First-principles data

Calculations on an O atom (bonded to 2 Si at 1.63 to 1.64 Å with an angle of 158°; 2.6 Å from the defect's centre; 0.1 Å into the Si from the Si/SiO2 interface at the channel's upper face) at interstitial H (charge 0; spin moment 1 μB; 0.2 Å into the Si from the Si/SiO2 interface at the channel's upper face) in a stack of HfO₂ on SiO₂/Si(001) with PBEsol ΔSCF on HSE06 geometries (remark: atoms' shifts narrowly missed their lab check; one small model of the interface; the mean of any spin-split line; includes this model's interface dipole) yield a core-level O 1s binding-energy shift (relative to the mean line inside the amorphous SiO2 on the channel's upper face without the defect) of -0.84 eV.
With vdW-DF2, we obtain for HCl adsorbed on bare W-terminated WC(0001) (coverage 1.14 per nm², reacted: split into Cl (on W) and H (on W), 1 Cl-H bond opened) (remark: the same calculation in r2SCAN+rVV10 missed its lab check; other products may be lower) a reactive adsorption energy from the gas (negative if exothermic) of -2.60 eV.
With RPBE//PBE0-D3(BJ), we obtain for the gas-phase reaction Cu(P(CH3)3)(acac) → Cu(acac) + P(CH3)3 (acac: acetylacetonate) (remark: not checked against measurements) a reaction enthalpy at 298 K of 155.0 kJ/mol.
With r²SCAN, we obtain for an In atom (bonded to 6 O at 2.07 to 2.61 Å) in amorphous In-Ga-Zn oxide (In:Ga:Zn = 5:1:3) (defect-free, quenched sample 2) (remark: such values missed their lab check, which had only other elements; a learned potential made the glass) a quadrupole coupling C_Q of ¹¹⁵In of -280 MHz and a field-gradient asymmetry η of 0.52.
With transition-state theory on r2SCAN+rVV10, we obtain for the reaction Si-O + NH3 → Si-NH2 + H-O of one molecule with one Si-O bond in amorphous carbon-doped silicon oxide (SiCOH) with a methyl/Si molar ratio of one third (represented by Si₃₀C₁₀O₅₅H₃₀) (at one 1.62 Å bond picked for a low transition state, with the attacked Si bonded to 4 O, and the leaving O to 2 Si at an angle of 122° to the bond) (remark: not checked against measurements; the glass is a bond-switching model; no tunnelling or back reaction) a log10 of the rate per bond in s⁻¹ (in equilibrium with the gas at 1 bar, 400 °C) of -0.2 and a log10 of the rate per bond in s⁻¹ (in equilibrium with the gas at 1 bar, 900 °C) of 2.3.
Calculations on the C40 TaSi2(0001) / 3.4 O atoms per nm² / C40 TaSi2(0001) junction (listed from the bottom up, close-packed rows parallel) with r2SCAN + Landauer transport (remark: this method missed its lab check on sharp joins of pure metals; an idealized interface) yield a specific resistance of 2.31 fΩ m², a mean electron reflection probability of 44.0 % and a Landauer conductance per area of 0.1905 ×10¹⁵ S/m².
With HSE06 on r2SCAN geometries, we obtain for an In atom (neighbours O at 2.13, 2.14, 2.16, 2.23 and 2.23 Å; nearest metal Zn at 3.09 Å; 2.7 Å from the defect) at an O vacancy (charge +1; the missing O was bonded to 4 In; nearest metals In at 2.2 Å, In at 2.3 Å, In at 2.4 Å and In at 2.7 Å) in amorphous In-Ga-Zn oxide (In:Ga:Zn = 10:1:1) (remark: not checked against measurements; a learned potential made the glass; it may ionize in a larger cell; this method's Ga and In couplings were 30 to 70% too small in two measured radicals; the isotropic part lacks core polarization; this form is never the stable one in HSE06) an isotropic ¹¹⁵In hyperfine coupling of 298 MHz, a principal ¹¹⁵In hyperfine value (smallest in size) of 296 MHz, a principal ¹¹⁵In hyperfine value (middle in size) of 297 MHz and a principal ¹¹⁵In hyperfine value (largest in size) of 300 MHz.
Calculations on a Ga atom (bonded to 5 O; to 4 O without the defect; 3.99 Å from the defect) at interstitial H (charge -1; as H on metal; nearest metals In at 1.9 Å, Zn at 1.9 Å, Zn at 2.5 Å, In at 3.2 Å and In at 3.3 Å) in a-InGaZnO₄ (cooling rate 3 K/ps) with r²SCAN (remark: such values missed their lab check; a learned potential made the glass; usually not the lowest form at this charge; includes a lasting rearrangement of the glass) yield a quadrupole coupling C_Q of ⁷¹Ga of 10.7 MHz and a field-gradient asymmetry η of 0.29.
Calculations on the etch step (*O)3Si(OCH3) + H2O(g) → (*O)3Si(OH) + CH3OH(g) (H2O replacing OCH3) on hydroxylated (101) face of α-cristobalite (SiO₂) bearing 4.9 Q³ silanols per nm² (1.63 nm² cell) with RPBE//r2SCAN+rVV10 (remark: r2SCAN+rVV10 missed its lab check on barriers) yield an activation barrier (from the adsorbed state) of 1.79 eV, a transition-state energy (relative to the separated reactants) of 1.43 eV and a reverse barrier (from the adsorbed products) of 1.77 eV.
With PBEsol on rescaled r2SCAN geometries, we obtain for a free-standing 1.14 nm thick (112) film of Al3Ti (I4/mmm) (D022 structure, 5 atomic layers, 300 K, current along [11-1]) (remark: not checked against measurements; functionals differ widely on its moments) a ballistic conductance per width of 6.88 G₀/nm, a ballistic conductance per cross-sectional area of 0.467 ×10¹⁵ S/m², a ratio to the bulk's ballistic conductance per area of 0.909 and a ratio to the bulk's conductivity (at the same constant relaxation time) of 0.591.
Calculations on the reaction Mo((CH3)3CN)2(N(CH3)2)2* + O* → Mo(CH3C(CH2)(CH3)N)((CH3)3CN)(N(CH3)2)2* + OH* on Mo(321) with rev-vdW-DF2 (remark: this method puts whole depositions too far uphill) yield a reaction energy (each species adsorbed separately) of -0.43 eV.
With ωB97M-V//ωB97X-D3(BJ), we obtain for the gas-phase dissociative electron attachment e⁻ + Rh(acac)2 → Rh(acac) + acac⁻ (acac: acetylacetonato) (remark: not checked against measurements; a ground state's spin is unsure; spin-contaminated) a thermochemical threshold energy at 0 K of 1.23 eV.